First-principles data

## NbO₂(ClO₂) (P2₁, #4)
r²SCAN+rVV10 results
density ρ: 3.69 g/cc
E_compound − E_competing phases: 217 meV atom⁻¹
atomization energy per atom: 4.79 eV per atom

## γ-GaSe
r²SCAN+D4 results
electron density-of-states effective mass: 0.23 m0
closest approach in energy of the next band to the lowest conduction band in the vicinity of the CBM: 0.58 eV
effective electron mass m_n* in the direction of lowest mass: 0.20 m0
m*_e along the heaviest axis: 0.24 m0
energy separation to the next conduction band at the CBM: 1.21 eV
density of states effective mass of holes m_dh: 0.76 m0
expt.: GaSe (phase not stated): electron mass 0.3 m_e (along c, direct-gap conduction band minimum)

## Ba₂AuO₃ (C2/m, #12)
r²SCAN, averaged at 300 K results
mean hole effective mass m_h*: 0.50 m0

## CuZnSn₃P₅ (P1, #1)
r²SCAN+rVV10 results
max(⟨m_e*⟩, ⟨m_h*⟩): 0.33 m0

## MgAg2Zn (P4/mmm)
DFT-r2SCAN results
phonon-limited resistivity along the most conductive direction at 300 K: 4.83 μΩ-cm
electrical resistivity anisotropy ratio (max/min): 1.17
phonon-limited resistivity at 77 K from the Ziman formula (r2SCAN): 1.04 μΩ-cm
temperature coefficient of resistivity (TCR) due to electron-phonon scattering at 300 K, calculated with r2SCAN: 0.347 % per K
Drude mean free time of electrons at 300 K from the r2SCAN functional: 12.8 fs
plasma energy ħω_p (r2SCAN): 8.66 eV

## Na2CdSe2 (Cmc21)
r²SCAN+rVV10 results
Pekar factor 1/ε_∞ − 1/ε_0 for hot-carrier cooling: 0.1067

## ordered LiBa₀.₇₅Sr₀.₂₅F₃ (Im-3m, #229)
DFT-HSE06 results
calculated bandgap: 8.90 eV

## NaSrCu2P2 (P-3m1)
DFT-PBEsol results
room-temperature resistivity: 13.5 μΩ-cm

## FeN (F-43m, #216)
DFT-r2SCAN results
calculated bandgap: 0.12 eV

## La3Ni2Ge2As (R-3m)
DFT-r2SCAN results
volume: 23.3 A^3/atom

## LiCa₃SbO₆ (R-3c, #167)
DFT-r2SCAN results
volume: 12.5 A^3/atom

## B2 TaRu
DFT-r2SCAN results
maximum local magnetic moment: 0.51 Bohr magnetons
magnetization: 0.20 T
unsigned degree of spin polarisation at E_F: 59 %
magnetic energy difference ΔE = E_other − E_FM (lowest-energy other order): 5 meV per magnetic atom

## Mg₅CuHg₃ (P-62m, #189)
DFT-r2SCAN results
density ρ: 7.41 g/cc
atomization energy per atom: 1.65 eV per atom
density of states at the Fermi level: 0.287 per eV per atom

## LaReH₉ (P-6m2, #187)
DFT-PBEsol results
remark: the magnetic order is undecided
maximum local magnetic moment: 0.09 Bohr magnetons
magnetization: 0.07 T
unsigned degree of spin polarisation at E_F: 7 %

## ordered Na₁.₅Li₀.₅BeF₄ (C2/c, #15)
DFT-r2SCAN results
remark: without LO-TO splitting
highest-frequency Γ mode without LO–TO splitting: 982 cm-1

## ordered Na₀.₅Li₀.₅TaO₂ (R3m, #160)
DFT-r2SCAN results
volume: 10.2 A^3/atom